Simulation summary

With r²SCAN+SOC, we obtain for Nb [Fd-3m] an electronic density of states near the Fermi level (within about 0.4 eV) of 1.007 states/eV per atom.
With HSE06 hybrid DFT, we obtain for K2H2MnOF5 [P21/m] (remark: not the ground state) a calculated E<sub>gap</sub> (HOMO-LUMO) of 3.238 eV and a highest spin magnetic moment among all atomic sites of 3.457 μ_B.